{"compound": "MgZn3Te4(1 0 2) surface", "space_group": "I-42m, no. 121", "method": "r2SCAN+rVV10", "VBM depth below vacuum [eV]": 5.6}